First-principles data

Crystal	Symmetry	Case	Method	Remark	Result
BaNi2Si	-	thin film exposing the (100) face, about 10 Å thick, with Ca for the outermost Ba	PBEsol	-	mean distance to the nearest neighbour 2.449 Å; height between the outermost atoms 8.046 Å; distance from a replaced site to the nearest atom of the rest of the film 2.850 Å
hawleyite (CdS)	-	titanium on the cadmium site (TiCd), 1 in 16	mTASK	doubtful	net spin moment of the cell 2 μB; largest spin moment on one atom 1.682 μB
Y5Ga4	C2/m	-	HSE06	-	density of states within about 0.4 eV of the Fermi level 0.556 states/eV per atom
Sc4BBr3Cl2	C2/m	-	PBEsol	-	density of states within about 0.2 eV of the Fermi level 0.442 states/eV per atom; shear modulus (Hill average) 24.69 GPa; Young's modulus (Hill average) 59.58 GPa; Poisson's ratio (Hill average) 0.206; longitudinal speed of sound in a polycrystal 4.176 km/s; transverse speed of sound in a polycrystal 2.541 km/s